Computed values

r²SCAN gives Cu6TaNbSe8 (space group F-43m, no. 216) a slope of E_g versus pressure of -10.4 meV/GPa, a calculated change in band gap per unit volumetric strain of 0.39 eV and a bulk modulus (K) of 38.0 GPa.